A Ga atom (bonded to 5 O; 3.76 Å from the defect) at an O vacancy with one H 2.9 Å away (charge -1; as H on metal; the missing O was bonded to 4 Ga; the metals nearest to the vacant site are Ga at 1.4 Å, Ga at 1.5 Å, Ga at 2.4 Å, Ga at 3.5 Å and Ga at 3.8 Å) in amorphous In-Ga-O with In:Ga = 1:5 was studied in LAK on r2SCAN geometries (remark: such values missed their lab check; a learned potential made the glass; metals trap two of the electrons, and in HSE06 such forms are almost never as stable as charge +1), where its ⁷¹Ga quadrupolar coupling constant C_Q equals -25.3 MHz. A Ga atom (bonded to 4 O; 3.26 Å from the defect) at interstitial H (charge -1; as H on metal; nearest metals Ga at 1.6 Å, Ga at 2.5 Å, Ga at 3.0 Å, Ga at 3.2 Å and Ga at 3.3 Å) in amorphous Ga₂O₃ (a-Ga₂O₃) was studied in LAK on r2SCAN geometries (remark: such values missed their lab check; a learned potential made the glass; usually not the lowest form at this charge; includes a lasting rearrangement of the glass), where its ⁷¹Ga quadrupolar coupling constant C_Q equals 5.6 MHz. Within r2SCAN, a Ga atom (bonded to 4 O; 3.85 Å from the defect) at an O vacancy (charge 0; the missing O was bonded to 2 Ga and 1 Zn; nearest metals Ga at 1.7 Å, Zn at 1.7 Å, Ga at 2.4 Å, Ga at 3.2 Å and Ga at 3.5 Å) in amorphous Ga-Zn-O with Ga:Zn = 2:1 (remark: such values missed their lab check; a learned potential made the glass) is found to have a ⁷¹Ga quadrupolar coupling constant C_Q of -11.7 MHz and an asymmetry parameter η of the electric field gradient tensor of 0.44. A Ga atom (bonded to 4 O; to 5 O without the defect; 2.28 Å from the defect) at an O vacancy (charge +2; the missing O was bonded to 1 In, 1 Ga and 2 Zn; nearest metals Ga at 2.3 Å, Zn at 2.3 Å, Zn at 2.5 Å, In at 2.6 Å and Zn at 3.1 Å) in non-crystalline In–Ga–Zn oxide with [In]:[Ga]:[Zn] = 3:2:1 was studied in LAK on r2SCAN geometries (remark: such values missed their lab check; a learned potential made the glass), where its ⁷¹Ga quadrupolar coupling constant C_Q equals -19.1 MHz. Within r2SCAN with semicore states, a Ga atom (bonded to 4 O at 1.82 to 1.88 Å) in amorphous In-Ga-Zn oxide (In:Ga:Zn = 1:2:1) (defect-free, quenched sample 5) (remark: such values missed their lab check; a learned potential made the glass) is found to have a ⁷¹Ga quadrupolar coupling constant C_Q of 17.4 MHz. Within r2SCAN with semicore states, a Ga atom (bonded to 5 O at 1.90 to 1.98 Å) in amorphous Ga-Zn-O with Ga:Zn = 5:1 (quenched structure 3, no defects) (remark: such values missed their lab check; a learned potential made the glass) is found to have a ⁷¹Ga quadrupolar coupling constant C_Q of -14.9 MHz. A Ga atom (bonded to 4 O; 2.91 Å from the defect) at an O vacancy holding one H (charge -1; as H on metal; the missing O was bonded to 1 In and 2 Ga; nearest metals Ga at 1.7 Å, In at 1.8 Å, Ga at 2.1 Å, Ga at 3.0 Å and Ga at 3.5 Å) in non-crystalline In–Ga–Zn oxide with [In]:[Ga]:[Zn] = 2:3:1 was studied in r2SCAN (remark: such values missed their lab check; a learned potential made the glass; the structure isn't a minimum in HSE06; metals trap two of the electrons, and in HSE06 such forms are almost never as stable as charge +1; includes a lasting rearrangement of the glass), where its ⁷¹Ga quadrupolar coupling constant C_Q equals 19.5 MHz and its asymmetry parameter η of the electric field gradient tensor equals 0.35. A Ga atom (bonded to 5 O at 1.86 to 2.02 Å) in non-crystalline In–Ga–Zn oxide with [In]:[Ga]:[Zn] = 1:4:1 (quenched structure 7, no defects) was studied in LAK on r2SCAN geometries (remark: such values missed their lab check; a learned potential made the glass), where its ⁷¹Ga quadrupolar coupling constant C_Q equals 11.2 MHz. Within LAK on r2SCAN geometries, a Ga atom (with a share of the trapped electrons; neighbours O at 1.88, 1.91 and 2.00 Å; nearest metal Zn at 2.38 Å; 1.34 Å from the defect) at an O vacancy with one H 4.0 Å away (charge -1; as H on metal; the missing O was bonded to 2 Ga and 2 Zn; the metals nearest to the vacant site are Ga at 1.3 Å, Zn at 1.8 Å, Zn at 2.1 Å, Zn at 3.2 Å and Zn at 3.4 Å) in amorphous Ga-Zn-O with Ga:Zn = 1:1 (remark: such values missed their lab check; a learned potential made the glass; metals trap two of the electrons) is found to have a ⁷¹Ga quadrupolar coupling constant C_Q of -27.4 MHz and an asymmetry parameter η of the electric field gradient tensor of 0.53. Within LAK on r2SCAN geometries, a Ga atom (bonded to 4 O; 2.60 Å from the defect) at an O vacancy (charge +2; the missing O was bonded to 2 Ga and 2 Zn; nearest metals Zn at 2.1 Å, Ga at 2.5 Å, Ga at 2.6 Å, Ga at 2.6 Å and Zn at 2.7 Å) in amorphous Ga-Zn-O with Ga:Zn = 1:2 (remark: such values missed their lab check; a learned potential made the glass) is found to have a ⁷¹Ga quadrupolar coupling constant C_Q of 12.1 MHz. Within r2SCAN, a Ga atom (bonded to 5 O; 2.96 Å from the defect) at interstitial H (charge -1; as a hydroxyl; nearest metals Ga at 2.4 Å, Ga at 2.6 Å, In at 2.7 Å, Ga at 2.9 Å and In at 2.9 Å) in amorphous In-Ga-O with In:Ga = 1:2 (remark: such values missed their lab check; a learned potential made the glass; metals trap two of the electrons, and in HSE06 such forms are almost never as stable as charge +1; includes a lasting rearrangement of the glass) is found to have a ⁷¹Ga quadrupolar coupling constant C_Q of 15.2 MHz and an asymmetry parameter η of the electric field gradient tensor of 0.87. Within r2SCAN with semicore states, a Ga atom (bonded to 4 O at 1.83 to 1.89 Å) (the lower in coupling of 2 such) in amorphous In-Ga-O with In:Ga = 2:1 (quenched structure 3, no defects) (remark: such values missed their lab check; a learned potential made the glass) is found to have a ⁷¹Ga quadrupolar coupling constant C_Q of -18.0 MHz. A Ga atom (bonded to 4 O; 3.91 Å from the defect) at interstitial H (charge +1; as a hydroxyl; nearest metals Ga at 2.5 Å, Ga at 2.5 Å, In at 2.8 Å, In at 2.8 Å and Ga at 3.2 Å) in amorphous InGaZnO4 was studied in r2SCAN (remark: such values missed their lab check; a learned potential made the glass; includes a lasting rearrangement of the glass), where its ⁷¹Ga quadrupolar coupling constant C_Q equals 13.3 MHz and its asymmetry parameter η of the electric field gradient tensor equals 0.41. Within HSE06 on r2SCAN geometries, a Ga atom (bonded to 4 O; to 5 O without the defect; 2.95 Å from the defect) at an O vacancy holding one H (charge -1; as H on metal; the missing O was bonded to 1 In and 2 Ga; nearest metals Ga at 1.7 Å, In at 2.0 Å, Ga at 3.0 Å, Ga at 3.5 Å and Ga at 3.5 Å) in amorphous In-Ga-O with In:Ga = 1:1 (remark: such values missed their lab check; a learned potential made the glass; it may ionize in a larger cell; metals trap two of the electrons, and in HSE06 such forms are almost never as stable as charge +1; includes a lasting rearrangement of the glass) is found to have a ⁷¹Ga quadrupolar coupling constant C_Q of -10.5 MHz.